rhombohedral Bi2Se3 [R-3m], electrons by PBEsol on HSE06 bands+SOC (remark: The mobility isn't shown to be converged with the carriers' mesh of wavevectors) → μ_drift (∥ a, 300 K) 1100 cm² V⁻¹ s⁻¹, drift mobility μc along c at T = 300 K 480 cm² V⁻¹ s⁻¹
1T-platinum(IV) sulfide, p-type transport by PBEsol on HSE06 bands+SOC (remark: Along at least one direction, the mobility isn't converged) → drift mobility μd at T = 300 K 40 cm² V⁻¹ s⁻¹, 300 K thermoelectric weighted mobility (μW) 250 cm² V⁻¹ s⁻¹, diffusivity D (T = 300 K) 1.0 cm²/s, transport relaxation time τ at 300 K 21 fs, m*_cond(300 K) 0.93 m₀, all-valley density-of-states mass m_DOS at 300 K 3.4 m₀
ilmenite-type ZnTiO3 [R-3], electrons by PBEsol on HSE06 bands (remark: At their thermal speed the carriers would travel less than 0.5 nm between collisions, so transport in bands, which the calculation assumes, doesn't hold) → drift mobility μd at T = 300 K 3.2 cm² V⁻¹ s⁻¹, 300 K thermoelectric weighted mobility (μW) 160 cm² V⁻¹ s⁻¹, diffusivity D (T = 300 K) 0.083 cm²/s, transport relaxation time τ at 300 K 5.9 fs, percentage of resistivity due to acoustic-phonon scattering, rounded to the nearest 5 percent 5, m*_cond(300 K) 3.3 m₀
LiNbO3-type zinc metastannate [R3c], negative charge carriers (e⁻) by PBEsol on HSE06 bands → μ_drift (∥ a, 300 K) 250 cm² V⁻¹ s⁻¹, drift mobility μc along c at T = 300 K 220 cm² V⁻¹ s⁻¹
CuPN₂ [I4̄2d], p-type transport by PBEsol on HSE06 bands+SOC (remark: The mobility isn't shown to be converged with the carriers' mesh of wavevectors) → μ_drift (∥ a, 300 K) 14 cm² V⁻¹ s⁻¹, drift mobility μc along c at T = 300 K 10 cm² V⁻¹ s⁻¹
MgB4 [Pnma], holes by PBEsol on HSE06 bands (remark: Along at least one direction, the mobility isn't converged) → μ_drift (∥ a, 300 K) 590 cm² V⁻¹ s⁻¹, 300 K charge-carrier drift mobility parallel to the b-axis 150 cm² V⁻¹ s⁻¹, drift mobility μc along c at T = 300 K 230 cm² V⁻¹ s⁻¹
wurtzite zinc(II) sulfide [P6₃mc], p-type transport by PBEsol on HSE06 bands+SOC → drift mobility μd at T = 300 K 39 cm² V⁻¹ s⁻¹, 300 K thermoelectric weighted mobility (μW) 46 cm² V⁻¹ s⁻¹, diffusivity D (T = 300 K) 1.0 cm²/s, transport relaxation time τ at 300 K 26 fs, percentage of resistivity due to acoustic-phonon scattering, rounded to the nearest 5 percent 10, m*_cond(300 K) 1.2 m₀
zinc blende aluminium phosphide [F4̄3m], negative charge carriers (e⁻) by PBEsol on HSE06 bands (remark: The power factor isn't converged with the carriers' mesh of wavevectors) → drift mobility μd at T = 300 K 610 cm² V⁻¹ s⁻¹, 300 K thermoelectric weighted mobility (μW) 390 cm² V⁻¹ s⁻¹, diffusivity D (T = 300 K) 16 cm²/s, transport relaxation time τ at 300 K 120 fs, percentage of resistivity due to acoustic-phonon scattering, rounded to the nearest 5 percent 20, m*_cond(300 K) 0.33 m₀
indium monosulfide (InS) [Pnnm], negative charge carriers (e⁻) by PBEsol on HSE06 bands → drift mobility μd at T = 300 K 100 cm² V⁻¹ s⁻¹, 300 K thermoelectric weighted mobility (μW) 55 cm² V⁻¹ s⁻¹, diffusivity D (T = 300 K) 2.6 cm²/s, transport relaxation time τ at 300 K 22 fs, percentage of resistivity due to acoustic-phonon scattering, rounded to the nearest 5 percent 10, m*_cond(300 K) 0.39 m₀
InGaN2 [Pmc21], holes by PBEsol on HSE06 bands+SOC → μ_drift (∥ a, 300 K) 200 cm² V⁻¹ s⁻¹, 300 K charge-carrier drift mobility parallel to the b-axis 52 cm² V⁻¹ s⁻¹, drift mobility μc along c at T = 300 K 43 cm² V⁻¹ s⁻¹
greenockite (cadmium(II) sulfide), negative charge carriers (e⁻) by PBEsol on HSE06 bands → μ_drift (∥ a, 300 K) 420 cm² V⁻¹ s⁻¹, drift mobility μc along c at T = 300 K 420 cm² V⁻¹ s⁻¹
ordered Ga₀.₇₅Al₀.₂₅N [Cm], p-type transport by PBEsol on HSE06 bands+SOC → drift mobility μd at T = 300 K 51 cm² V⁻¹ s⁻¹, 300 K thermoelectric weighted mobility (μW) 150 cm² V⁻¹ s⁻¹, diffusivity D (T = 300 K) 1.3 cm²/s, transport relaxation time τ at 300 K 50 fs, percentage of resistivity due to acoustic-phonon scattering, rounded to the nearest 5 percent 30, m*_cond(300 K) 1.7 m₀
β-germanium(IV) nitride [P6₃/m], p-type transport by PBEsol on HSE06 bands (remark: At their thermal speed the carriers would travel less than 0.5 nm between collisions, so transport in bands, which the calculation assumes, doesn't hold) → μ_drift (∥ a, 300 K) 1.1 cm² V⁻¹ s⁻¹, drift mobility μc along c at T = 300 K 6.5 cm² V⁻¹ s⁻¹
t-hafnium dioxide, negative charge carriers (e⁻) by PBEsol on HSE06 bands → μ_drift (∥ a, 300 K) 23 cm² V⁻¹ s⁻¹, drift mobility μc along c at T = 300 K 19 cm² V⁻¹ s⁻¹
Mg4Te3Se [P-4m2], holes by PBEsol on HSE06 bands+SOC → drift mobility μd at T = 300 K 33 cm² V⁻¹ s⁻¹, 300 K thermoelectric weighted mobility (μW) 25 cm² V⁻¹ s⁻¹, diffusivity D (T = 300 K) 0.85 cm²/s, transport relaxation time τ at 300 K 18 fs, percentage of resistivity due to acoustic-phonon scattering, rounded to the nearest 5 percent 5, m*_cond(300 K) 0.99 m₀
wurtzite GaP [P63mc], holes by PBEsol on HSE06 bands+SOC → μ_drift (∥ a, 300 K) 300 cm² V⁻¹ s⁻¹, drift mobility μc along c at T = 300 K 180 cm² V⁻¹ s⁻¹